Computed values

near-interfacial H_i defect in an a-SiO2/a-InGaZnO4 stack, 0.6 Å into the amorphous SiO2 from interface 2, bonded to 1 O at charge +1, bonded to 1 Si at charge -1; HSE06 hybrid DFT (remark: one site in one model; shallow levels aren't counted); stable defect charge from VBM to CBM of amorphous InGaZnO4 1 e